Simulation summary

monoclinic RuIrNi3Al5 (Cm) | DFT-PBEsol | DOS within ~0.2 eV of E_F: 0.509 states/eV per atom
rhombohedral CrSbF6 (R-3) | MVS | magnetic moment per atom: 0.38 μ_B/atom